DFT results

- C-type Sc2O3, N interstitial migration, path: the lowest for long-range travel, charge +3: r²SCAN (remark: a rival form or path lies close; not checked against measurements) lowest principal component of the activation elastic dipole tensor, transition state minus the orientation average of the ground state (positive if the crystal expands) -7.6 eV, second-largest eigenvalue of the migration dipole tensor P_sad − ⟨P_gs⟩, ground state averaged over its orientations, positive sign for dilation -4.4 eV, max. principal value of the migration dipole tensor, transition state minus orientational average of the ground state (> 0 for expansion) 2.2 eV
- zinc-blende ZnS [F-43m], La migration by the interstitial mechanism, path: the lowest for long-range travel, charge +3: HSE (remark: not checked against measurements) lowest principal component of the activation elastic dipole tensor, transition state minus the orientation average of the ground state (positive if the crystal expands) -2.8 eV, second-largest eigenvalue of the migration dipole tensor P_sad − ⟨P_gs⟩, ground state averaged over its orientations, positive sign for dilation -0.3 eV, max. principal value of the migration dipole tensor, transition state minus orientational average of the ground state (> 0 for expansion) 7.4 eV
- anatase TiO2 [I41/amd], S migration by the interstitial mechanism, path: the lowest for long-range travel, charge +2: HSE (remark: not checked against measurements) lowest principal component of the activation elastic dipole tensor, transition state minus the orientation average of the ground state (positive if the crystal expands) -2.6 eV, second-largest eigenvalue of the migration dipole tensor P_sad − ⟨P_gs⟩, ground state averaged over its orientations, positive sign for dilation 4.2 eV, max. principal value of the migration dipole tensor, transition state minus orientational average of the ground state (> 0 for expansion) 7.7 eV
- B1 MgO, Au interstitial migration, path: the lowest for long-range travel, charge -1: GGA-PBEsol (remark: a rival form or path lies close; not checked against measurements) lowest principal component of the activation elastic dipole tensor, transition state minus the orientation average of the ground state (positive if the crystal expands) -15.9 eV, second-largest eigenvalue of the migration dipole tensor P_sad − ⟨P_gs⟩, ground state averaged over its orientations, positive sign for dilation 6.2 eV, max. principal value of the migration dipole tensor, transition state minus orientational average of the ground state (> 0 for expansion) 13.5 eV